Computed values

rev-vdW-DF2 gives MeOH adsorbed on Ru(0001), with a quarter layer of O in hcp hollows (2×2) (molecularly adsorbed at 0.99 per nm²) a shortest bond from adsorbate O to surface Ru of 2.23 Å. RPBE gives O2 adsorbed on a bare RuAl(110) slab (molecularly adsorbed at 1.00 per nm²) (remark: at best metastable, as a reacted form is lower in r2SCAN+rVV10) a shortest bond from adsorbate O to surface Ru of 1.96 Å.